Calculated properties

transition-state theory on r2SCAN+rVV10 (no better than guessing on published processes) run on clean W(110) vs. a-Si₃N₄, σ(NH₂) = 4.3 nm⁻², σ(NH) = 4.3 nm⁻², initial uptake of Mo(CO)6 after the inhibitor N,N-dimethylaniline (100 Pa; a full layer wherever it stays), precursor at 10 Pa (remark: this method missed its lab check on sticking probabilities; first steps on ideal surfaces, not a film's selectivity; one patch of a glass that a learned potential made; the slab has a lower form; this approach missed its lab check on selectivity; uptake on W(110) may be too low) finished: log10 uptake rate on W(110) minus log10 uptake rate on Si₃N₄ at 150 °C = 6.2, log10 uptake rate on W(110) minus log10 uptake rate on Si₃N₄ at 250 °C = 4.6, log10 uptake rate on W(110) minus log10 uptake rate on Si₃N₄ at 350 °C = 3.5